La on Hf's site in a stack of monoclinic HfO2(010) between TiN(001) electrodes with 3.7 more O per nm², 2.8 Å from the electrode's outer plane at interface 1, at a site bonded to 6 O, 9.4×10¹³ per cm² by HSE (remark: one site in one model; only its sign was checked against measurements) -> Δφbn (positive if EWF rises) 0.32 eV